Computed values

Task: estimate the r2SCAN meta-GGA result for an W atom inserted into amorphous GeSe (q = +4, average of the lowest-energy sites of the cells) (remark: this method missed its lab check; a learned potential made the glass).
Answer: nearest-neighbor distance of W 2.46 Å